At the GW (G0W0 from PBE) level, Si3Sn (P-4m2) (+1.6% biaxial strain in the (001) plane) shows a calculated band gap of 0.77 eV.

According to r²SCAN, AuAg2Cu2In7 (P2) (-3% biaxial strain in the (001) plane, other dimensions held) has a density of states within about 0.4 eV of the Fermi energy of 0.341 states/eV per atom and a ⟨σ<sub>∥</sub>⟩ (tension positive) of -5.741 GPa.

According to GFN1-xTB (tight binding), orthorhombic tungsten molybdenum sulfide WMoS<sub>4</sub> (Pmma, #51) (at 2 GPa) has a volume per atom of 16.8 Å3/atom.

At the GGA-PBE level, cubic Fe (iron) (Fm-3m, #225) (remark: doubtful) shows a density of states within about 0.2 eV of the Fermi energy of 1.611 states/eV per atom and a Fermi velocity averaged over the Fermi surface of 3.752 10⁵ m/s.

At the MACE-MPA-0+D3(BJ) (machine-learned potential) level, K8SeO3 (Pm-3m) (remark: without LO-TO splitting) shows a maximum zone-center phonon frequency (no LO-TO splitting) of 245 1/cm.

At the r²SCAN level, α-MnS (Fm-3m) (remark: not the ground state) shows a density of states within about 0.2 eV of the Fermi energy of 0.265 states/eV per atom, a Fermi velocity averaged over the Fermi surface of 4.575 10⁵ m/s, a DOS spin polarization near E<sub>F</sub> of 35.17 % and a largest on-site spin moment of 4.330 μB. In the lab, MnS (Fm-3m) shows an ordered moment of 5 μB (α, for Mn, 4.2 K).

At the HSE06@PBE level, trigonal Pb<sub>3</sub>S<sub>2</sub>Se (P-3m1, #164) (-0.75% uniaxial deformation along [11-20]) shows a calculated band gap of 0.51 eV.

At the GGA-PBE level, tetragonal strontium calcium ruthenium oxide SrCaRu<sub>2</sub>O<sub>6</sub> (I-42m, #121) (under biaxial strain of -2.4% in the (001) plane) shows a net magnetization of 0.38 μB per atom.

At the GGA-PBE level, rock-salt lead telluride (+1% uniaxial deformation along [001]) shows an E<sub>strained</sub> − E<sub>unstrained</sub> of 1.081 meV/atom and a stress along the uniaxial loading direction (positive for tension) of 0.967 GPa.

According to EAM (force field), CoPtNi2 (Pmmm) has a lowest Γ-point phonon frequency excluding acoustic modes (imaginary reported as negative) of 89.67 1/cm.

At the rigid-ion Morse (force field) level, rhombohedral MnO (manganese(II) oxide) (R-3m, #166) (under biaxial strain of -0.5% in the (0001) plane) (remark: doubtful) shows an E<sub>strained</sub> − E<sub>unstrained</sub> of 0.437 meV/atom and a ⟨σ<sub>∥</sub>⟩ (tension positive) of -1.290 GPa.

At the PET-OMat-S (machine-learned potential) level, hexagonal tungsten molybdenum nitride WMoN<sub>2</sub> (P-6m2, #187) (under biaxial strain of +2.4% in the (0001) plane) shows a volume per atom of 10.5 Å3/atom.

At the GGA-PBE level, trigonal SnSiO<sub>4</sub> (P-3m1, #164) shows a D<sub>calc</sub> of 2.599 g/cm^3, a mean nearest-neighbour distance of 1.744 Å and a lattice constant a of 5.601 Å.

At the SevenNet-0+D3(BJ) (machine-learned potential) level, tetragonal sodium magnesium arsenide NaMgAs (P4/nmm, #129) (+2.4% equibiaxial strain in (001), other strain components zero) shows an E<sub>strained</sub> − E<sub>unstrained</sub> of 5.858 meV/atom and a ⟨σ<sub>∥</sub>⟩ (tension positive) of 1.693 GPa.

At the PBE+D3(BJ) level, orthorhombic SbSBr (antimony sulfobromide) (Pnma, #62) (under biaxial strain of +1.5% in the (001) plane) shows a longest center-to-vertex distance in the Sb coordination polyhedron of 2.938 Å and a (001) out-of-plane strain of -1.452 %.

According to Tersoff (force field), hexagonal SiGe (P6<sub>3</sub>/mmc, #194) (uniaxial strain ∥ [11-20]: +2.4%, transverse dimensions constant) has an E<sub>strained</sub> − E<sub>unstrained</sub> of 6.161 meV/atom and a stress along the uniaxial loading direction (positive for tension) of 3.824 GPa.

At the PBE+D3(BJ) level, tetragonal magnesium zinc oxide Mg<sub>4</sub>ZnO<sub>5</sub> (I4/m, #87) shows a calculated minimum direct band gap of 3.630 eV.

At the GGA-PBEsol level, ZrSi2O6 (C222) (-2% uniaxial strain along [010]) shows an E<sub>strained</sub> − E<sub>unstrained</sub> of 1.559 meV/atom and a stress along the uniaxial loading direction (positive for tension) of -1.317 GPa.

According to DFT-LDA, trigonal Hg<sub>2</sub>Zn<sub>4</sub>Se<sub>3</sub>Te<sub>3</sub> (P3m1, #156) has a ΔH<sub>f</sub> of -0.29 eV per atom.

At the TPSS level, hexagonal scandium cadmium tin carbide Sc<sub>4</sub>CdSnC<sub>2</sub> (P-6m2, #187) (remark: doubtful: it includes the strain energy of another functional's geometry) shows a ΔH<sub>f</sub> of -0.64 eV per atom.

According to GGA-PBE, trigonal Zr<sub>2</sub>HfCN<sub>2</sub> (P3m1, #156) has a D<sub>calc</sub> of 9.012 g/cm^3, a mean nearest-neighbour distance of 2.283 Å, a lattice constant a of 3.269 Å, a lattice parameter c of 15.97 Å and an average of the 6 shortest interatomic distances from the Zr site of 2.322 Å.

At the DFT-LDA level, hexagonal tungsten molybdenum telluride WMoTe<sub>4</sub> (P-6m2, #187) shows a Hill shear modulus of 38.68 GPa, a Hill-averaged Young's modulus of 90.61 GPa, an elastic modulus C<sub>11</sub> of 147.0 GPa, an elastic modulus C<sub>12</sub> of 30.48 GPa and an elastic modulus C<sub>13</sub> of 14.27 GPa.

According to SCAN, tetragonal Au<sub>4</sub>BN<sub>2</sub>Cl (P4/mmm, #123) has a density of states within about 0.2 eV of the Fermi energy of 0.174 states/eV per atom.

According to GGA-PBEsol, monoclinic Ti<sub>4</sub>GeSi<sub>7</sub> (C2, #5) (+2% uniaxial deformation along [001]) has an E<sub>strained</sub> − E<sub>unstrained</sub> of 4.748 meV/atom and a stress along the uniaxial loading direction (positive for tension) of 5.532 GPa.